Calculated properties

According to rev-vdW-DF2, the band of the symmetric B-H stretch of BH2 bonded to Ge and Si (one mode per cell) at the reacting site after the step BH3(g) → BH2* + H* (at the two atoms of one dimer (bare Si and bare Ge)) on otherwise H-terminated Si(001)-2×1 (2.4 nm² cell) (remark: the product may have lower forms) has an ω_harm of 2419 1/cm.
At the r²SCAN+rVV10 level, an F atom (bonded to C of the surface) of reacted XeF2 (split into Xe (with no bond to the surface), CH3F (with CH3 from the slab, with no bond to the surface) and F (on Si)) on amorphous SiO2 with 4.1 Si-CH3 per nm² (coverage 0.69 per nm²) (remark: one small patch, and a learned potential made the glass; other products may be lower) shows a length of the F-C bond to the substrate of 1.39 Å and a height along the surface normal, measured from the adsorbate-free slab's topmost heavy atom of -0.2 Å.